First-principles data

Task: estimate the r2SCAN+rVV10 result for a Pca2_1 ZrO2 (111) slab in vacuum (5 cation layers) (polar axis c, at -3% biaxial strain, with 1 × (OH⁻ added on the positive face and H⁺ added on the negative face) per 43 Å² cell) (remark: not checked against measurements).
Answer: ECoN in cation layer 1 (numbered from the positive face of the polarization) 6.1, ECoN in cation layer 2 (numbered from the positive face of the polarization) 6.7, ECoN in cation layer 3 (numbered from the positive face of the polarization) 6.8, ECoN in cation layer 4 (numbered from the positive face of the polarization) 6.7 and ECoN in cation layer 5 (numbered from the positive face of the polarization) 5.9

Q: What does r2SCAN+rVV10 give for a freestanding HfO2 membrane with (001) faces and 5 cation layers, derived from the centrosymmetric Pbcn polymorph (indexed on a 4.9 × 5.7 × 5.2 Å cell, bare) (remark: not checked against measurements)?
A: The effective coordination number (ECN) in cation layer 1 from the surface, top and bottom averaged is 4.6, the effective coordination number (ECN) in cation layer 2 from the surface, top and bottom averaged is 5.9 and the effective coordination number (ECN) in cation layer 3 from the surface, top and bottom averaged is 5.9.

Q: What does r2SCAN+rVV10 give for a Pca2_1 Hf0.5Zr0.5O2 (101) slab in vacuum (4 cation layers) (polar axis c, Hf and Zr in alternate planes, with 3 H2O taken up on each face and 1 × (H⁺ taken off on the positive face and H⁺ added on the negative face) per 37 Å² cell) (remark: not checked against measurements)?
A: The ECoN in cation layer 1 (numbered from the positive face of the polarization) is 6.1, the ECoN in cation layer 2 (numbered from the positive face of the polarization) is 7.2, the ECoN in cation layer 3 (numbered from the positive face of the polarization) is 6.9 and the ECoN in cation layer 4 (numbered from the positive face of the polarization) is 6.5.